PBE0-D3(BJ)//ωB97X-D3(BJ) gives the gas-phase dissociative ionization e⁻ + Ir(MeCp)(CO)2 → Ir(CO)2⁺ + MeCp + 2 e⁻ (remark: not checked against measurements; a ground state's spin is unsure) a thermochemical threshold at 0 K of 12.55 eV.
r2SCAN-D4//ωB97X-D3(BJ) predicts that the gas-phase dissociative electron attachment e⁻ + AlH2(tBu) → AlH2 + tBu⁻ (remark: not checked against measurements) has a thermochemical threshold at 0 K of 2.77 eV.
r2SCAN-D4//ωB97X-D3(BJ) predicts that the ionizing collision of an electron with a free GaF3 molecule producing GaF2 + F⁺ + 2e (remark: not checked against measurements) has a thermochemical threshold at 0 K of 22.56 eV.
CCSD(T)//ωB97X-D3(BJ) predicts that the gas-phase dissociative ionization e⁻ + ZrF2(NMe2) → ZrF2 + NMe2⁺ + 2 e⁻ (remark: not checked against measurements; a ground state's spin is unsure; the ion is taken intact, though it has a lower isomer) has a thermochemical threshold at 0 K of 13.20 eV.
PBE0-D3(BJ)//ωB97X-D3(BJ) gives the electron-induced heterolytic dissociation Ru(C2H4)(CO)2 → Ru(C2H4)(CO)⁻ + CO⁺ in the gas phase (remark: not checked against measurements) a thermochemical threshold at 0 K of 14.88 eV.
B2GP-PLYP-D3(BJ)//ωB97X-D3(BJ) gives the InO⁺ (weakly bound adduct) + Cl⁻ channel in electron-impact dipolar dissociation of gas-phase InOCl (remark: not checked against measurements) a thermochemical threshold at 0 K of 8.59 eV.
B2GP-PLYP-D3(BJ)//ωB97X-D3(BJ) gives the gas-phase EI fragmentation RhClBr + e⁻ → [RhCl]⁺ + Br + 2e⁻ (remark: not checked against measurements) a thermochemical threshold at 0 K of 11.54 eV.
r2SCAN-D4//ωB97X-D3(BJ) predicts that the gas-phase DEA reaction ZnFI + e⁻ → ZnI⁻ + F (remark: not checked against measurements) has a thermochemical threshold at 0 K of 2.84 eV.
B2GP-PLYP-D3(BJ)//ωB97X-D3(BJ) predicts that the gas-phase dissociative electron attachment e⁻ + Ir(SiH3) → Ir + SiH3⁻ (remark: not checked against measurements) has a thermochemical threshold at 0 K of 1.89 eV.
ωB97M-V//ωB97X-D3(BJ) gives the gas-phase EI fragmentation IrFCl2 + e⁻ → [IrCl2]⁺ + F + 2e⁻ (remark: not checked against measurements) a thermochemical threshold at 0 K of 13.20 eV.
ωB97M-V//ωB97X-D3(BJ) predicts that the electron-induced dipolar dissociation of gaseous MnH2 into H⁻ and MnH⁺ (remark: not checked against measurements) has a thermochemical threshold at 0 K of 9.28 eV.
PBE0-D3(BJ)//ωB97X-D3(BJ) predicts that the gas-phase dissociative ionization e⁻ + CuF(vtms) → Cu(vtms)⁺ (rearranged) + F + 2 e⁻ (vtms: vinyltrimethylsilane) (remark: not checked against measurements) has a thermochemical threshold at 0 K of 11.00 eV.